{"compound": "amorphous In-Zn mixed oxide with a molar In-to-Zn ratio of 2:1", "system": "O atom (of a hydroxyl; neighbours Zn at 1.96 Å (which has 4 O), In at 2.30 Å (5 O), In at 2.49 Å (7 O); H at 0.984 Å; 0.98 Å from the defect) at interstitial H (charge -1; as a hydroxyl; nearest metals In at 2.3 Å, Zn at 2.3 Å, In at 2.4 Å, In at 2.5 Å and In at 2.9 Å)", "method": "r2SCAN", "remark": "not checked against measurements; a learned potential made the glass; it may ionize in a larger cell; metals trap two of the electrons, and in HSE06 such forms are almost never as stable as charge +1; includes a lasting rearrangement of the glass; without the cell's charged background, about 0.2 eV higher per unit of positive charge; with the core hole its sign may differ", "initial-state O 1s core-level shift (CLS) from the mean O binding energy in the defect-free film [eV]": 0.59, "O 1s BE shift (initial state only, same atom, defective minus pristine) [eV]": 1.06}
{"compound": "amorphous 5:1:3 indium-gallium-zinc oxide", "system": "O atom (bonded to 2 In and 2 Zn; 3.31 Å from the defect) at interstitial H (charge -1; as H on metal; nearest metals In at 1.8 Å, Zn at 1.9 Å, In at 2.7 Å, Zn at 2.8 Å and Zn at 3.6 Å)", "method": "r2SCAN", "remark": "not checked against measurements; a learned potential made the glass; usually not the lowest form at this charge; without the cell's charged background, about 0.2 eV higher per unit of positive charge; with the core hole its sign may differ", "initial-state O 1s core-level shift (CLS) from the mean O binding energy in the defect-free film [eV]": -0.14, "O 1s BE shift (initial state only, same atom, defective minus pristine) [eV]": -0.17}
{"compound": "non-crystalline InGaZnO₄", "system": "O atom (bonded to 1 Ga and 3 Zn; 3.30 Å from the defect) at an O vacancy (charge 0; the missing O was bonded to 1 Ga and 2 Zn; nearest metals Ga at 1.5 Å, Zn at 1.5 Å, Zn at 2.2 Å, Ga at 3.2 Å and Ga at 3.6 Å)", "method": "r2SCAN", "remark": "not checked against measurements; a learned potential made the glass; with the core hole its sign may differ", "initial-state O 1s core-level shift (CLS) from the mean O binding energy in the defect-free film [eV]": 0.13, "O 1s BE shift (initial state only, same atom, defective minus pristine) [eV]": -0.21}
{"compound": "amorphous In-Ga-Zn oxide (In:Ga:Zn = 3:1:2)", "system": "O atom (neighbours In at 2.04 Å (which has 6 O), In at 2.08 Å (6 O), In at 2.19 Å (6 O)), defect-free, quenched sample 7", "method": "r2SCAN", "remark": "not checked against measurements; a learned potential made the glass", "initial-state O 1s core-level shift (CLS) from the mean O binding energy in the defect-free film [eV]": -0.34}
{"compound": "amorphous In-Ga-Zn oxide (In:Ga:Zn = 2:1:1)", "system": "O atom (bonded to 1 In, 1 Ga and 1 Zn; 2.53 Å from the defect) at interstitial H (charge -1; as a hydroxyl; nearest metals Ga at 2.5 Å, Ga at 2.6 Å, In at 2.8 Å, Ga at 3.1 Å and Ga at 3.1 Å)", "method": "r2SCAN", "remark": "not checked against measurements; a learned potential made the glass; it may ionize in a larger cell; metals trap two of the electrons, and in HSE06 such forms are almost never as stable as charge +1; includes a lasting rearrangement of the glass; without the cell's charged background, about 0.2 eV higher per unit of positive charge; with the core hole its sign may differ", "initial-state O 1s core-level shift (CLS) from the mean O binding energy in the defect-free film [eV]": -0.06, "O 1s BE shift (initial state only, same atom, defective minus pristine) [eV]": -0.02}
{"compound": "amorphous 3:1:1 indium-gallium-zinc oxide", "system": "O atom (bonded to 3 In; 3.47 Å from the defect) at an O vacancy holding one H (charge +1; as H on metal; the missing O was bonded to 3 In and 1 Ga; nearest metals Ga at 2.0 Å, In at 2.3 Å, In at 2.4 Å, In at 2.5 Å and In at 2.9 Å)", "method": "r2SCAN", "remark": "not checked against measurements; a learned potential made the glass; without the cell's charged background, about 0.2 eV higher per unit of positive charge; with the core hole its sign may differ", "initial-state O 1s core-level shift (CLS) from the mean O binding energy in the defect-free film [eV]": -0.48, "O 1s BE shift (initial state only, same atom, defective minus pristine) [eV]": 0.00}
{"compound": "amorphous In-Ga-Zn oxide (In:Ga:Zn = 4:2:3)", "system": "O atom (bonded to 3 In and 1 Zn; 3.23 Å from the defect) at interstitial H (charge -1; as H on metal; nearest metals In at 1.8 Å, Zn at 1.8 Å, Ga at 2.8 Å, In at 2.9 Å and Zn at 3.0 Å)", "method": "r2SCAN", "remark": "not checked against measurements; a learned potential made the glass; usually not the lowest form at this charge; without the cell's charged background, about 0.2 eV higher per unit of positive charge; with the core hole its sign may differ", "initial-state O 1s core-level shift (CLS) from the mean O binding energy in the defect-free film [eV]": 0.28, "O 1s BE shift (initial state only, same atom, defective minus pristine) [eV]": -0.10}
{"compound": "amorphous Ga-Zn mixed oxide with a molar Ga-to-Zn ratio of 2:1", "system": "O atom (bonded to 2 Ga and 1 Zn; 3.68 Å from the defect) at an O vacancy (charge +2; the missing O was bonded to 3 Ga; nearest metals Ga at 2.2 Å, Ga at 2.2 Å, Ga at 2.8 Å, Ga at 3.3 Å and Zn at 3.4 Å)", "method": "r2SCAN", "remark": "not checked against measurements; a learned potential made the glass; includes a lasting rearrangement of the glass; without the cell's charged background, about 0.2 eV higher per unit of positive charge; with the core hole its sign may differ", "initial-state O 1s core-level shift (CLS) from the mean O binding energy in the defect-free film [eV]": 0.12, "O 1s BE shift (initial state only, same atom, defective minus pristine) [eV]": 0.01}
{"compound": "amorphous In-Ga oxide (In:Ga = 1:2)", "system": "O atom (bonded to 1 In and 2 Ga; 3.33 Å from the defect) at interstitial H (charge -1; as a hydroxyl; nearest metals In at 2.6 Å, In at 2.7 Å, Ga at 2.9 Å, Ga at 3.0 Å and Ga at 3.2 Å)", "method": "r2SCAN", "remark": "not checked against measurements; a learned potential made the glass; metals trap two of the electrons, and in HSE06 such forms are almost never as stable as charge +1; includes a lasting rearrangement of the glass; without the cell's charged background, about 0.2 eV higher per unit of positive charge; with the core hole its sign may differ", "initial-state O 1s core-level shift (CLS) from the mean O binding energy in the defect-free film [eV]": -0.29, "O 1s BE shift (initial state only, same atom, defective minus pristine) [eV]": -0.01}
{"compound": "amorphous Ga-Zn mixed oxide with a molar Ga-to-Zn ratio of 1:1", "system": "O atom (bonded to 2 Ga and 1 Zn; 3.62 Å from the defect) at an O vacancy holding one H (charge -1; as H on metal; the missing O was bonded to 2 Ga and 2 Zn; nearest metals Zn at 1.9 Å, Ga at 2.1 Å, Ga at 2.1 Å, Zn at 2.2 Å and Zn at 3.2 Å)", "method": "r2SCAN", "remark": "not checked against measurements; a learned potential made the glass; metals trap two of the electrons, and in HSE06 such forms are almost never as stable as charge +1; without the cell's charged background, about 0.2 eV higher per unit of positive charge; with the core hole its sign may differ", "initial-state O 1s core-level shift (CLS) from the mean O binding energy in the defect-free film [eV]": -0.18, "O 1s BE shift (initial state only, same atom, defective minus pristine) [eV]": -0.01}
{"compound": "amorphous In-Ga mixed oxide with a molar In-to-Ga ratio of 1:5", "system": "O atom (bonded to 1 In and 2 Ga; 2.37 Å from the defect) at an O vacancy (charge +2; the missing O was bonded to 1 In and 3 Ga; nearest metals In at 2.0 Å, Ga at 2.2 Å, Ga at 2.4 Å, Ga at 2.8 Å and Ga at 3.3 Å)", "method": "r2SCAN", "remark": "not checked against measurements; a learned potential made the glass; includes a lasting rearrangement of the glass; without the cell's charged background, about 0.2 eV higher per unit of positive charge; with the core hole its sign may differ", "initial-state O 1s core-level shift (CLS) from the mean O binding energy in the defect-free film [eV]": 0.77, "O 1s BE shift (initial state only, same atom, defective minus pristine) [eV]": 0.54}
{"compound": "amorphous 10:1:1 indium-gallium-zinc oxide", "system": "O atom (neighbours Zn at 2.01 Å (which has 5 O), In at 2.12 Å (5 O), In at 2.19 Å (6 O), In at 2.24 Å (6 O); 2.55 Å from the defect) at an O vacancy holding one H (charge +1; as H on metal; the missing O was bonded to 4 In; nearest metals In at 2.0 Å, In at 2.3 Å, In at 2.6 Å, In at 2.7 Å and Ga at 3.4 Å)", "method": "r2SCAN", "remark": "not checked against measurements; a learned potential made the glass; without the cell's charged background, about 0.2 eV higher per unit of positive charge; with the core hole its sign may differ", "initial-state O 1s core-level shift (CLS) from the mean O binding energy in the defect-free film [eV]": 0.02, "O 1s BE shift (initial state only, same atom, defective minus pristine) [eV]": 0.42}
{"compound": "amorphous 1:2:1 indium-gallium-zinc oxide", "system": "O atom (of a hydroxyl; neighbours Zn at 2.06 Å (which has 4 O), In at 2.21 Å (5 O), In at 2.37 Å (5 O); H at 0.990 Å; 0.99 Å from the defect) at interstitial H (charge -1; as a hydroxyl; nearest metals Zn at 2.3 Å, Zn at 2.4 Å, Ga at 2.5 Å, In at 2.7 Å and In at 3.0 Å)", "method": "r2SCAN", "remark": "not checked against measurements; a learned potential made the glass; metals trap two of the electrons, and in HSE06 such forms are almost never as stable as charge +1; without the cell's charged background, about 0.2 eV higher per unit of positive charge; with the core hole its sign may differ", "initial-state O 1s core-level shift (CLS) from the mean O binding energy in the defect-free film [eV]": 0.30, "O 1s BE shift (initial state only, same atom, defective minus pristine) [eV]": 0.02}
{"compound": "amorphous 2:1:2 indium-gallium-zinc oxide", "system": "O atom (bonded to 1 Ga and 3 Zn; 2.64 Å from the defect) at an O vacancy holding one H (charge +1; as H on metal; the missing O was bonded to 2 In and 2 Zn; nearest metals Zn at 1.8 Å, Zn at 1.9 Å, In at 2.2 Å, In at 2.6 Å and Ga at 3.4 Å)", "method": "r2SCAN", "remark": "not checked against measurements; a learned potential made the glass; without the cell's charged background, about 0.2 eV higher per unit of positive charge; with the core hole its sign may differ", "initial-state O 1s core-level shift (CLS) from the mean O binding energy in the defect-free film [eV]": 0.61, "O 1s BE shift (initial state only, same atom, defective minus pristine) [eV]": 0.02}
{"compound": "amorphous In-Ga-Zn oxide (In:Ga:Zn = 2:1:3)", "system": "O atom (bonded to 2 In, 1 Ga and 1 Zn; 3.79 Å from the defect) at an O vacancy holding one H (charge -1; as H on metal; the missing O was bonded to 1 In and 2 Zn; nearest metals Zn at 1.9 Å, Zn at 2.2 Å, In at 2.4 Å, In at 2.8 Å and Zn at 3.1 Å)", "method": "r2SCAN", "remark": "not checked against measurements; a learned potential made the glass; it may ionize in a larger cell; metals trap two of the electrons, and in HSE06 such forms are almost never as stable as charge +1; without the cell's charged background, about 0.2 eV higher per unit of positive charge; with the core hole its sign may differ", "initial-state O 1s core-level shift (CLS) from the mean O binding energy in the defect-free film [eV]": 0.25, "O 1s BE shift (initial state only, same atom, defective minus pristine) [eV]": -0.23}
{"compound": "amorphous 5:1:6 indium-gallium-zinc oxide", "system": "O atom (bonded to 2 In and 1 Zn; 2.86 Å from the defect) at interstitial H (charge -1; as a hydroxyl; nearest metals In at 2.6 Å, Zn at 2.6 Å, In at 2.7 Å, Zn at 2.7 Å and In at 2.8 Å)", "method": "r2SCAN", "remark": "not checked against measurements; a learned potential made the glass; the structure isn't a minimum in HSE06; it may ionize in a larger cell; metals trap two of the electrons, and in HSE06 such forms are almost never as stable as charge +1; without the cell's charged background, about 0.2 eV higher per unit of positive charge; with the core hole its sign may differ", "initial-state O 1s core-level shift (CLS) from the mean O binding energy in the defect-free film [eV]": -0.38, "O 1s BE shift (initial state only, same atom, defective minus pristine) [eV]": -0.14}
{"compound": "amorphous Ga-Zn mixed oxide with a molar Ga-to-Zn ratio of 1:2", "system": "O atom (bonded to 1 Ga and 2 Zn; 2.77 Å from the defect) at interstitial H (charge -1; as H on metal; nearest metals Zn at 1.6 Å, Zn at 1.7 Å, Zn at 2.9 Å, Ga at 3.0 Å and Zn at 3.2 Å)", "method": "r2SCAN", "remark": "not checked against measurements; a learned potential made the glass; usually not the lowest form at this charge; without the cell's charged background, about 0.2 eV higher per unit of positive charge; with the core hole its sign may differ", "initial-state O 1s core-level shift (CLS) from the mean O binding energy in the defect-free film [eV]": -0.41, "O 1s BE shift (initial state only, same atom, defective minus pristine) [eV]": -0.23}
{"compound": "amorphous In-Ga-Zn oxide (In:Ga:Zn = 1:1:2)", "system": "O atom (bonded to 4 Zn; 2.92 Å from the defect) at interstitial H (charge +1; as a hydroxyl; nearest metals Zn at 2.5 Å, Zn at 2.6 Å, In at 2.8 Å, Zn at 2.8 Å and Zn at 2.9 Å)", "method": "r2SCAN", "remark": "not checked against measurements; a learned potential made the glass; without the cell's charged background, about 0.2 eV higher per unit of positive charge; with the core hole its sign may differ", "initial-state O 1s core-level shift (CLS) from the mean O binding energy in the defect-free film [eV]": 0.12, "O 1s BE shift (initial state only, same atom, defective minus pristine) [eV]": 0.07}
{"compound": "amorphous In-Zn oxide (In:Zn = 1:2)", "system": "O atom (bonded to 1 In and 2 Zn; 1.58 Å from the defect) at interstitial H (charge +1; as a hydroxyl; nearest metals Zn at 2.4 Å, Zn at 2.6 Å, Zn at 2.6 Å, In at 2.7 Å and In at 2.8 Å)", "method": "r2SCAN", "remark": "not checked against measurements; a learned potential made the glass; without the cell's charged background, about 0.2 eV higher per unit of positive charge; with the core hole its sign may differ", "initial-state O 1s core-level shift (CLS) from the mean O binding energy in the defect-free film [eV]": 0.61, "O 1s BE shift (initial state only, same atom, defective minus pristine) [eV]": 0.41}
{"compound": "amorphous 1:4:1 indium-gallium-zinc oxide", "system": "O atom (bonded to 1 In and 2 Ga; 3.90 Å from the defect) at an O vacancy (charge 0; the missing O was bonded to 1 In and 2 Ga; nearest metals Ga at 1.6 Å, Ga at 1.7 Å, In at 2.0 Å, Ga at 3.0 Å and Ga at 3.3 Å)", "method": "r2SCAN", "remark": "not checked against measurements; a learned potential made the glass; with the core hole its sign may differ", "initial-state O 1s core-level shift (CLS) from the mean O binding energy in the defect-free film [eV]": -0.33, "O 1s BE shift (initial state only, same atom, defective minus pristine) [eV]": -0.01}
{"compound": "amorphous In-Ga-Zn oxide (In:Ga:Zn = 1:3:2)", "system": "O atom (bonded to 3 Ga and 1 Zn; 3.08 Å from the defect) at an O vacancy holding one H (charge +1; as H on metal; the missing O was bonded to 1 Ga and 3 Zn; nearest metals Ga at 1.7 Å, Zn at 2.1 Å, Zn at 2.1 Å, Zn at 2.3 Å and Ga at 3.0 Å)", "method": "r2SCAN", "remark": "not checked against measurements; a learned potential made the glass; without the cell's charged background, about 0.2 eV higher per unit of positive charge; with the core hole its sign may differ", "initial-state O 1s core-level shift (CLS) from the mean O binding energy in the defect-free film [eV]": 0.94, "O 1s BE shift (initial state only, same atom, defective minus pristine) [eV]": 0.10}
{"compound": "amorphous In-Zn mixed oxide with a molar In-to-Zn ratio of 1:3", "system": "O atom (bonded to 1 In and 3 Zn; 2.92 Å from the defect) at an O vacancy holding one H (charge +1; as H on metal; the missing O was bonded to 3 In and 1 Zn; nearest metals Zn at 2.0 Å, In at 2.1 Å, In at 2.2 Å, In at 2.7 Å and Zn at 2.8 Å)", "method": "r2SCAN", "remark": "not checked against measurements; a learned potential made the glass; without the cell's charged background, about 0.2 eV higher per unit of positive charge; with the core hole its sign may differ", "initial-state O 1s core-level shift (CLS) from the mean O binding energy in the defect-free film [eV]": 0.02, "O 1s BE shift (initial state only, same atom, defective minus pristine) [eV]": -0.12}
{"compound": "amorphous In-Ga mixed oxide with a molar In-to-Ga ratio of 2:1", "system": "O atom (bonded to 2 In and 1 Ga; 2.06 Å from the defect) at an O vacancy holding two H (charge +2; as one H on metal and a hydroxyl; the missing O was bonded to 3 In and 1 Ga; nearest metals In at 2.1 Å, Ga at 2.1 Å, In at 2.4 Å, In at 2.6 Å and In at 3.3 Å)", "method": "r2SCAN", "remark": "not checked against measurements; a learned potential made the glass; without the cell's charged background, about 0.2 eV higher per unit of positive charge; with the core hole its sign may differ", "initial-state O 1s core-level shift (CLS) from the mean O binding energy in the defect-free film [eV]": 0.44, "O 1s BE shift (initial state only, same atom, defective minus pristine) [eV]": 0.69}
{"compound": "amorphous Ga-Zn mixed oxide with a molar Ga-to-Zn ratio of 5:1", "system": "O atom (neighbours Ga at 1.84 Å (which has 3 O), Ga at 1.86 Å (4 O), Zn at 1.87 Å (4 O); 2.96 Å from the defect) at an O vacancy (charge 0; the missing O was bonded to 3 Ga; nearest metals Ga at 1.5 Å, Ga at 1.6 Å, Ga at 2.2 Å, Ga at 3.4 Å and Ga at 3.7 Å)", "method": "r2SCAN", "remark": "not checked against measurements; a learned potential made the glass; with the core hole its sign may differ", "initial-state O 1s core-level shift (CLS) from the mean O binding energy in the defect-free film [eV]": -0.02, "O 1s BE shift (initial state only, same atom, defective minus pristine) [eV]": -0.38}